First-principles data

Compound	System	Theory	Remark	log10 of the surface reaction rate constant relative to the adsorbed state, k in s⁻¹, T = 250 °C
amorphous SiO2 with 4.1 OH per nm²	reaction Ru(acac)2(CO)2 → Ru(acac)2(CO)* + CO (Ru(acac)2(CO)2 = bis(acetylacetonato)dicarbonylruthenium) at a full inhibitor layer of (dimethylamino)trimethylsilane (bound by SiMe3(NMe2) + H* → SiC3H9* + C2H7N; 2.8 per nm²), less one molecule per cell,, 1.45 nm² cell, gas at 10 Pa	transition-state theory on rev-vdW-DF2//r²SCAN+rVV10	not checked against measurements; an unconfirmed saddle; crowded by its periodic images; one patch of a glass that a learned potential made; the slab has a lower form; with estimated vibrations	-9.2